Calculated properties

Q: What does r2SCAN+rVV10 give for monoclinic Tl4BaSnTe4 [P2/m]?
A: The net moment is 0.00 μB per atom.

Task: estimate the r2SCAN+U result for tetragonal MgFeSi2O6 [I4/m].
Answer: largest atomic moment 3.47 μB, magnetisation 0.00 T and lead of parallel spins over the best other order -11 meV per magnetic atom

Q: What does PBE give for rhombohedral Mg4PdO5 [R-3m]?
A: The energy of formation is -2.09 eV per atom.

Q: What does HSE06 give for Li7MgN3 [Amm2]?
A: The theoretical band gap is 1.48 eV.